[LAK on r2SCAN geometries] a-InGaZnO4 obtained at a quenching rate of 270 K ps⁻¹, Zn atom (neighbours O at 1.94, 2.00, 2.06 and 2.20 Å; nearest metal Zn at 3.11 Å; 2.09 Å from the defect) at an O vacancy (charge +1; the missing O was bonded to 2 In and 2 Zn; nearest metals Zn at 1.8 Å, In at 2.0 Å, Zn at 2.1 Å, In at 2.4 Å and Ga at 3.4 Å) (remark: not checked against measurements; a learned potential made the glass; it may ionize in a larger cell; the isotropic part lacks core polarization; this form is never the stable one in HSE06): A_iso(⁶⁷Zn) = 56.1 MHz, ⁶⁷Zn hyperfine coupling A_xx (smallest-magnitude principal value) = 52.7 MHz, ⁶⁷Zn hyperfine tensor eigenvalue of second-largest magnitude = 53.9 MHz, ⁶⁷Zn HFC tensor principal value of greatest magnitude = 61.6 MHz